Simulation summary

* HgZnCdSe3 [Cc], +2% uniaxial strain along [010], other dimensions held: r2SCAN meta-GGA lowest q = 0 optical phonon frequency ν_opt (minus sign if imaginary) 27.59 1/cm
* HgZn4Te5 [R3m], -1.5% uniaxial strain along [1-100]: Stillinger-Weber (force field) lowest q = 0 optical phonon frequency ν_opt (minus sign if imaginary) 27.16 1/cm
* Sr2RuAlO6 [Fm-3m], +1.5% biaxial strain in the (001) plane: DFT (PBEsol) (remark: not the ground state) lowest q = 0 optical phonon frequency ν_opt (minus sign if imaginary) -51.74 1/cm
* Mg2Rh [I4/mcm]: BEEF-vdW lowest q = 0 optical phonon frequency ν_opt (minus sign if imaginary) 95.16 1/cm
* As1 Ga2 In1 Sb2 [Imm2], +4.5% uniaxial strain parallel to [001]: PET-MAD-S 1.6 (machine-learned potential) lowest q = 0 optical phonon frequency ν_opt (minus sign if imaginary) 51.34 1/cm
* C4 Si2 V1 W1 [P3m1]: r2SCAN meta-GGA lowest q = 0 optical phonon frequency ν_opt (minus sign if imaginary) 95.93 1/cm
* In4NAs2Bi [I-4]: DFT-LDA lowest q = 0 optical phonon frequency ν_opt (minus sign if imaginary) 42.26 1/cm
* Au1 Ge1 In2 Sr1 [I4mm], +0.5% uniaxial strain parallel to [110]: HSE06 hybrid DFT lowest q = 0 optical phonon frequency ν_opt (minus sign if imaginary) 56.30 1/cm
* Be1 Sb2 Sr2 [Cmc21]: PET-OMat-S (machine-learned potential) lowest q = 0 optical phonon frequency ν_opt (minus sign if imaginary) 46.80 1/cm
* Hf1 Ir1 [P4/mmm]: DFT (PBEsol) lowest q = 0 optical phonon frequency ν_opt (minus sign if imaginary) 128.8 1/cm
* stannite Cu2HgSiTe4 [I-42m], (110) biaxial strain, ε∥ = +3%, ε⊥ = 0: r2SCAN meta-GGA lowest q = 0 optical phonon frequency ν_opt (minus sign if imaginary) 35.51 1/cm
* Ag2Ga2SeSTe2 [C2]: MACE-MPA-0 (machine-learned potential) lowest q = 0 optical phonon frequency ν_opt (minus sign if imaginary) 24.66 1/cm
* As2 Ba1 Ca1 [P-6m2], -2% uniaxial strain parallel to [1-100]: PET-OMat-S+D3(BJ) (machine-learned potential) lowest q = 0 optical phonon frequency ν_opt (minus sign if imaginary) 85.26 1/cm
* S2 Se2 Sn1 Zr1 [Cm]: r²SCAN+D3(BJ) lowest q = 0 optical phonon frequency ν_opt (minus sign if imaginary) 39.35 1/cm
* palladium monogermanide (PdGe) [P213], pressure: 5 GPa: r2SCAN meta-GGA lowest q = 0 optical phonon frequency ν_opt (minus sign if imaginary) 64.62 1/cm
* ZrGeO4 [I41/a], +0.75% biaxial strain in the (001) plane: rigid-ion Morse (force field) lowest q = 0 optical phonon frequency ν_opt (minus sign if imaginary) 169.4 1/cm
* Ba2 O6 Ru1 Sc1 [Fm-3m]: DFT (PBEsol) (remark: not the ground state) lowest q = 0 optical phonon frequency ν_opt (minus sign if imaginary) 116.5 1/cm
* As6 In7 P1 [R3m], +2% uniaxial strain parallel to [11-20]: DFT (PBEsol) lowest q = 0 optical phonon frequency ν_opt (minus sign if imaginary) 24.39 1/cm
* In2PAs [P3m1]: PET-OMat-S (machine-learned potential) lowest q = 0 optical phonon frequency ν_opt (minus sign if imaginary) 29.03 1/cm
* Ag6 Au1 Li1 Pt4 [I4/mmm]: r2SCAN meta-GGA lowest q = 0 optical phonon frequency ν_opt (minus sign if imaginary) 45.25 1/cm
* B4P3Sb [P3m1], +1% uniaxial strain along [1-100]: PET-OMat-S (machine-learned potential) lowest q = 0 optical phonon frequency ν_opt (minus sign if imaginary) 100.2 1/cm
* O2 Sc2 Se1 [P-3m1], -3% uniaxial strain parallel to [0001]: r2SCAN meta-GGA lowest q = 0 optical phonon frequency ν_opt (minus sign if imaginary) 163.7 1/cm
* Al4 As4 B1 Sb1 [I-4m2], +3% [100]/[001] shear strain: DFT (PBEsol) lowest q = 0 optical phonon frequency ν_opt (minus sign if imaginary) 52.61 1/cm
* sodium hexafluorostannate (Na2SnF6) [P-31m]: PET-MAD-S 1.6 (machine-learned potential) lowest q = 0 optical phonon frequency ν_opt (minus sign if imaginary) 57.89 1/cm